{"formula": "Ti3Cd5B4", "sg": "P-6m2", "xc": "r2SCAN", "magnetization M [μB per atom]": 0.00}
{"formula": "CuFeCl4", "sg": "P-42c", "xc": "r²SCAN+U+rVV10", "remark": "the magnetic order is undecided", "magnetization M [μB per atom]": 0.00}
{"formula": "BaB2O3F2", "sg": "Pnc2", "xc": "PBE", "magnetization M [μB per atom]": 0.00}
{"formula": "BaGa2", "sg": "Imma, orthorhombic", "xc": "r2SCAN", "magnetization M [μB per atom]": 0.00}
{"formula": "K2TeOF4", "sg": "Cmcm", "xc": "r²SCAN+rVV10", "magnetization M [μB per atom]": 0.00}
{"formula": "CuSO4", "sg": "Cmcm, orthorhombic", "xc": "r²SCAN+rVV10", "magnetization M [μB per atom]": 0.00}
{"formula": "Ba6ZnN3", "sg": "P6_3/m, hexagonal", "xc": "r2SCAN", "magnetization M [μB per atom]": 0.00}
{"formula": "CoAsS6", "sg": "P6_3, hexagonal", "xc": "PBE", "magnetization M [μB per atom]": 0.00}
{"formula": "Nb2Ni3Al", "sg": "R-3m, rhombohedral", "xc": "r2SCAN", "magnetization M [μB per atom]": 0.44}
{"formula": "LaAl2Ge2", "sg": "P-3m1, trigonal", "xc": "r²SCAN+rVV10", "magnetization M [μB per atom]": 0.00}
{"formula": "Nb4ReRu3", "sg": "Im-3m, cubic", "xc": "PBE", "magnetization M [μB per atom]": 0.00}
{"formula": "NiFe3F8", "sg": "P-3m1, trigonal", "xc": "r²SCAN+U", "magnetization M [μB per atom]": 0.83}
{"formula": "NaLi2NbO4", "sg": "Pc, monoclinic", "xc": "HSE06", "magnetization M [μB per atom]": 0.00}
{"formula": "KMgP", "sg": "P6_3/mmc, hexagonal", "xc": "LAK", "magnetization M [μB per atom]": 0.00}
{"formula": "Sr2MnWO6", "sg": "R-3, rhombohedral", "xc": "r2SCAN", "magnetization M [μB per atom]": 0.00}
{"formula": "LiYSn", "sg": "Pnma, orthorhombic", "xc": "r2SCAN", "magnetization M [μB per atom]": 0.00}
{"formula": "LaPt2Sn2", "sg": "Pmmn, orthorhombic", "xc": "r2SCAN", "magnetization M [μB per atom]": 0.00}
{"formula": "TaNbBe4", "sg": "F-43m, cubic", "xc": "r2SCAN", "magnetization M [μB per atom]": 0.00}
{"formula": "HgGaAlTe4", "sg": "I-4, tetragonal", "xc": "r²SCAN+rVV10", "magnetization M [μB per atom]": 0.00}
{"formula": "Cr2NiSb3", "sg": "R32, rhombohedral", "xc": "r2SCAN", "magnetization M [μB per atom]": 0.00}
{"formula": "L21 Pd2ZrAl", "xc": "PBE", "magnetization M [μB per atom]": 0.00}
{"formula": "TlHgF2", "sg": "I4/mmm, tetragonal", "xc": "r2SCAN", "magnetization M [μB per atom]": 0.00}
{"formula": "cubic K2Sn2O3", "xc": "r²SCAN+rVV10", "magnetization M [μB per atom]": 0.00}
{"formula": "ScBeP", "sg": "P63/mmc", "xc": "r2SCAN", "magnetization M [μB per atom]": 0.00}